Task: estimate the DFT (LDA) result for ZnSe [Fm-3m].
Answer: E_f -0.41 eV atom⁻¹
Experimentally, ZnSe (F-43m) has a formation enthalpy of -163 kJ/mol (298 K).

Q: What does DFT-PBEsol give for Cd₂Ti [P6₃/mmc] (remark: doubtful: it includes the strain energy of another functional's geometry)?
A: The E_f is 0.15 eV atom⁻¹.

Task: estimate the DFT-PBEsol result for BaGaBO3Cl2 [P63/m].
Answer: E_f -2.24 eV atom⁻¹

Task: estimate the PET-OMat-S+D3(BJ) (machine-learned potential) result for Al2AsSb [P3m1].
Answer: E_f -0.19 eV atom⁻¹

Task: estimate the PET-OMat-S (machine-learned potential) result for ordered In₀.₅Al₀.₅Sb [P3m1].
Answer: E_f -0.11 eV atom⁻¹

Task: estimate the r2SCAN+rVV10 result for TiSnSr₂O₆ [Fm3̄m] (remark: doubtful: it includes the strain energy of another functional's geometry).
Answer: E_f -3.07 eV atom⁻¹

Q: What does DFT-PBE give for NiCoRu [I4mm] (remark: doubtful: it includes the strain energy of another functional's geometry)?
A: The E_f is 0.16 eV atom⁻¹.

Q: What does vdW-DF give for ReNaO₄ [I4₁/amd]?
A: The E_f is -2.09 eV atom⁻¹.
When ReNaO4 (I41/a) is measured, the formation enthalpy is -1.803 eV/atom (298 K).

Task: estimate the MACE-MPA-0 (machine-learned potential) result for WMo3N4 [P-6m2].
Answer: E_f -0.37 eV atom⁻¹

Task: estimate the RPBE result for cubic HfO2 [Fm-3m] (remark: doubtful: it includes the strain energy of another functional's geometry).
Answer: E_f -3.17 eV atom⁻¹
Experiment gives HfO2 (phase not stated) a formation enthalpy of -1118 kJ/mol, or -3.8609 eV/atom.

Q: What does DFT (LDA) give for PtMoS₄ [P2/m]?
A: The E_f is -0.59 eV atom⁻¹.

Task: estimate the PET-OMAD-S (machine-learned potential) result for TaSiC₂ [P3m1].
Answer: E_f 0.00 eV atom⁻¹

Q: What does MACE-MPA-0 (machine-learned potential) give for Ir₃PdSiGe₃ [Pm]?
A: The E_f is -0.45 eV atom⁻¹.

Task: estimate the MACE-MPA-0 (machine-learned potential) result for MnCaSi [P4/nmm] (remark: doubtful: it relaxed to a cell whose proportions differ from the given one's by over 8%).
Answer: E_f -0.39 eV atom⁻¹

Q: What does LAK give for HgKCl₃ [Pm3̄m]?
A: The E_f is -1.31 eV atom⁻¹.
In experiments on HgKCl3 (phase not stated), the formation enthalpy is -671.1 kJ/mol.

Task: estimate the DFT-PBE result for a sheet of GeZrBi2Br2.
Answer: E_f -0.37 eV atom⁻¹

Task: estimate the r2SCAN+rVV10 result for MnBiTe₃ [C2/m] (remark: doubtful: it includes the strain energy of another functional's geometry).
Answer: E_f -0.22 eV atom⁻¹

Q: What does MACE-MPA-0 (machine-learned potential) give for NbWTa [Amm2]?
A: The E_f is -0.05 eV atom⁻¹.

Task: estimate the DFT-PBE result for La2AgCuSb4 [P-4m2].
Answer: E_f -0.73 eV atom⁻¹

Task: estimate the DFT-r2SCAN result for Ca2ZrTiO6 [I4/m].
Answer: E_f -3.47 eV atom⁻¹

Task: estimate the MACE-MPA-0 (machine-learned potential) result for Cu3In2ScO6 [P-3m1].
Answer: E_f -1.69 eV atom⁻¹

Task: estimate the DFT (LDA) result for HfPtSe4 [P2/m] (remark: doubtful: it includes the strain energy of another functional's geometry).
Answer: E_f -0.77 eV atom⁻¹

Q: What does DFT-PBE give for RuPt₃Ti₄Si₈ [Pm]?
A: The E_f is -0.49 eV atom⁻¹.

Task: estimate the DFT (LDA) result for V4SSe7 [P3m1] (remark: doubtful: it includes the strain energy of another functional's geometry).
Answer: E_f -0.77 eV atom⁻¹